Calculated properties

HSE06 hybrid DFT run on LiLaTiO4 [P4/nmm] finished: computed band gap = 4.0 eV
HSE06 hybrid DFT run on Sc2TlP [R-3m] finished: computed band gap = 0.0 eV
HSE06 hybrid DFT run on CsAlTe3 [P21/c] finished: computed band gap = 2.0 eV
r2SCAN+rVV10 run on Cd4BeTe5 [P3m1] finished: computed band gap = 1.3 eV